Calculated properties

According to r2SCAN+rVV10, Cr1 Li1 Se4 V1 (#74) has a density ρ of 4.94 g/cc, a ΔE vs. competing phases of 64 meV atom⁻¹, a cohesive energy of 3.96 eV per atom and an electronic density of states at the Fermi level N(E_F) of 0.39 per eV per atom.

At the r2SCAN+rVV10 level, RuSF2 (P21/c) (remark: the magnetic order is undecided) shows a net spin moment of 0.00 μB per atom.

According to r²SCAN, Ba1 Hf5 Sn3 (#59) has an E_form of -0.38 eV per atom.

At the r2SCAN+U level, Mg6 O9 Ti2 (#12) shows a density ρ of 3.83 g/cc and a ΔE vs. competing phases of 49 meV atom⁻¹.